Computed values

Formula, Space group, Theory, First-neighbor distance r(Ag–Sn) [angstrom], First-neighbor distance r(Pd–Sn) [angstrom], First-neighbor distance r(La–Sn) [angstrom]
LaPdAgSn2, I-4m2, DFT (r2SCAN), 2.70, 2.70, 3.55